Simulation summary

Ga2TaSbO8 (space group Cmmm, #65) | r2SCAN | average LO phonon energy 69 meV
BaLaON (space group Pca21, #29) | r2SCAN | average LO phonon energy 55 meV
Na3Sr3GaP4 (space group P63mc, #186) | r²SCAN+rVV10 and r²SCAN | average LO phonon energy 32 meV
Rb2Ti6O13 (space group C2/m, #12) | r2SCAN | average LO phonon energy 82 meV
NaAgO (space group I4/mmm, #139) | r2SCAN | average LO phonon energy 46 meV
K2LiAlP2 (space group Ibam, #72) | r2SCAN | average LO phonon energy 36 meV
BeSiSb2 (space group I-42d, #122) | r²SCAN+rVV10 and r²SCAN | average LO phonon energy 29 meV
ZrTiSnO6 (space group P42nm, #102) | r2SCAN | average LO phonon energy 82 meV